Computed values

Task: estimate the r2SCAN molecular dynamics result for the recoil ejection of F from the surface of Cl-passivated Si(100)-2×1 (one Cl on every dimer atom) after Cl-to-F exchange at an areal density of 3.4 nm⁻² (6.889 eV F recoil perpendicular to and away from the surface, site 0.42 Å below the outermost atom, 1 F–Si surface bond, cell area 1.18 nm², 0 K, one run).
Answer: gain in potential energy (at 6.74 fs) 1.65 eV, gain in potential energy (at 14.9 fs) 3.36 eV, gain in potential energy (at 25.32 fs) 4.58 eV, gain in potential energy (at 36.3 fs) 5.32 eV, gain in potential energy (at 52.45 fs) 5.79 eV and gain in potential energy (at 71.13 fs) 5.84 eV